Computed values

* hydroxylated monoclinic HfO2(-111), with 2.3 terminal OH and 2.3 bridging OH per nm², reaction O-H* + WCl5 → O-WCl4* + HCl (first ligand exchange), 1.31 nm² cell: RPBE//r2SCAN+rVV10 (remark: not checked against measurements; other bonds change too) adsorption energy before reaction (negative if bound) -1.34 eV
* unpassivated clean AlSb(110) surface, reaction Al(CH3)3(g) → Al(CH3)2* + CH3* (dissociative adsorption; Al(CH3)2 goes to the Sb atom and CH3 to the Al atom) at two bonded surface atoms (bare Al and bare Sb), surface supercell of 1.61 nm²: ωB97M-V//r2SCAN+rVV10 (remark: not checked against measurements) adsorption energy before reaction (negative if bound) -1.24 eV, reaction energy (from the separated reactants to the product) -1.53 eV
* clean MgO(100), ligand transfer O* + WOF4 → O-WOF3* + F*, which hands F to a top Mg atom (originally bonded to 5 O), cell area 1.41 nm²: ωB97M-V//r2SCAN+rVV10 (remark: not checked against measurements) adsorption energy before reaction (negative if bound) -2.83 eV, reaction energy (from the separated reactants to the product) -0.38 eV
* monolayer h-BN, reaction H2O → OH* + H* (dissociative adsorption), simulation cell of area 1.35 nm²: HSE06-D3(BJ)//r2SCAN+rVV10 (remark: not checked against measurements) adsorption energy before reaction (negative if bound) -0.13 eV, reaction energy (from the separated reactants to the product) 1.15 eV